compound, space group, case, theory, remark, result
MnFe₆Pt, No. 25, -, DFT-PBEsol, -, lattice constant a 2.840 Å; unit cell dimension b 4.088 Å; unit-cell edge length c 8.071 Å; density 10.37 g/cm^3; mean nearest-neighbour distance 2.426 Å; average distance from Fe to its 8 nearest neighbors 2.470 Å
Ru₂Co₂Cu₂AlGa, No. 99, periodic 1/1 multilayer, PET-OMat-S (machine-learned potential), -, stiffness matrix element C44 123.1 GPa; Poisson's ratio (Voigt–Reuss–Hill average) 0.340
V4W2MnFe, Pmm2, -, DFT (r2SCAN), "doubtful: the cells may be in different spin or electronic states, so their differences needn't come from the stated change", density of states within about 0.4 eV of the Fermi energy 0.663 states/eV per atom
Ti₂Rh, No. 139, -, v2-sregTM, -, density of states within about 0.4 eV of the Fermi energy 0.619 states/eV per atom
HfNbCSe, No. 187, -, DFT-PBEsol, -, density of states within about 0.4 eV of the Fermi energy 0.364 states/eV per atom
ordered GaP₀.₅Sb₀.₅, No. 12, -, DFT (LDA), -, density of states within about 0.4 eV of the Fermi energy 0.410 states/eV per atom
BaMg3Ag2, P6/mmm, -, hybrid DFT (HSE06), -, density of states within about 0.4 eV of the Fermi energy 0.481 states/eV per atom
UBiTe, P4/nmm, -, WC, -, density of states within about 0.4 eV of the Fermi energy 2.163 states/eV per atom; spin polarization ratio near the Fermi energy 86.87 %; maximum spin magnetic moment on a single atom 2.422 μ_B
KCuC₂, No. 131, -, hybrid DFT (HSE06), -, me* 0.44 m₀
Mn₂FeIr₂CoGa₂, No. 115, -, DFT (LDA), -, density of states within about 0.4 eV of the Fermi energy 0.779 states/eV per atom; spin polarization ratio near the Fermi energy 65.73 %; maximum spin magnetic moment on a single atom 2.870 μ_B
HfBiTe, -, sheet, r2SCAN+D3(BJ), -, density of states within about 0.2 eV of the Fermi energy 0.440 states/eV per atom
GeSb2Se4, -, "sheet, two layers, turned 180°, Se over Ge", r2SCAN+rVV10, -, lattice constant a 3.975 Å; mean nearest-neighbour distance 2.765 Å; thickness excluding van der Waals radii 23.82 Å; vertical separation of the two layer centers 13.38 Å
Fe₆RuIr, No. 164, periodic 2/2 multilayer, DFT-PBEsol, -, ΔEf 0.0 eV per atom
BaSrSn₂N₄, No. 82, periodic 1/1 multilayer, hybrid DFT (HSE06), -, volume per atom 18 Å³ per atom
Ti6AlSn, P-6m2, 1 + 1 superlattice, DFT (r2SCAN), -, ΔEf -0.3 eV per atom
VSeS, P-3m1, 2 + 2 superlattice, vdW-DF-cx, -, calculated band gap Eg 0.0 eV